We ran r²SCAN on B33 HfPt (Cmcm) (face: (0 1 0), rich: Pt) and found that its surface energy of the lowest termination of (010) at the Pt-rich limit is 1.85 J/m² and its work function of the lowest termination of (010) at the Pt-rich limit is 4.10 eV.